Computed values

Ca2HfSe4 in I4/mmm; GGA-PBEsol; volume: 27.1 Å³ per atom
HfRu2B2 in I4/mmm; r2SCAN meta-GGA; lattice constant a: 3.732 Å; lattice constant c: 8.629 Å; density: 11.12 g/cm³; mean distance to the nearest neighbour: 2.202 Å; shortest distance from Hf to its first shell of neighbours: 2.801 Å; longest distance from Hf to its first shell of neighbours: 2.852 Å
LiBa2RuO6 in Fm-3m; GGA-PBEsol; bulk modulus: 97 GPa
Rb2SeCl4I2 in I4/m; r2SCAN meta-GGA; mean electron mass: 0.44 electron masses
L12 TiPd3 in Pm-3m, +1.5% biaxial strain in the (111) plane, other dimensions held; AM05; mean Fermi velocity: 1.874 10⁵ m/s
GaBP2 in P-4m2, at p = 8 GPa; r2SCAN meta-GGA; lattice constant a: 3.414 Å; lattice constant c: 5.058 Å; density: 4.014 g/cm³; mean distance to the nearest neighbour: 2.070 Å; shortest distance from P to its first shell of neighbours: 2.009 Å; longest distance from P to its first shell of neighbours: 2.252 Å
GaAl2BP4 in P3m1, +1% biaxial strain in the (0001) plane; GGA-PBEsol; energy relative to the unstrained cell: 2.144 meV/atom; mean in-plane stress, positive in tension: 1.959 GPa
ScAl4Sb5 in I-4; r2SCAN+SOC; hole mass (harmonic mean over directions): 0.448 m_e
Ti3NbCN3 in P4/mmm; HSE06 hybrid DFT; volume: 9.8 Å³ per atom
InGaS3 in Cmc2_1; HSE06+D3(BJ); highest zone-centre vibration of the computed cell: 406.8 cm⁻¹
CuTaO3 in R-3; HSE06 hybrid DFT; energy of formation: -2.11 eV per atom
cubic Laves phase LaRh2; vdW-DF3-opt1 (remark: without LO-TO splitting); top optical phonon: 244 cm⁻¹